First-principles data

Task: estimate the PBEsol ΔSCF on r2SCAN+rVV10 geometries result for a surface O atom (bonded to 4 Hf; 2.7 Å below the adsorbate-free surface's top heavy atom) beside intact adsorbed MoF6 on bare m-HfO2(001) surface (adsorbate coverage of 0.95 per nm²) (remark: its lab check passed, but had no case like this; the surface is metastable, as it has a lower form; partly dissociated, with a bond stretched by over 18%; at best metastable, as a reacted form is lower; a bond of the surface opens).
Answer: BE(O 1s) relative to E_vac of the surface prior to adsorption (single-line experimental calibration) 536.20 eV and O 1s chemical shift referenced to the substrate's own O 1s line 0.02 eV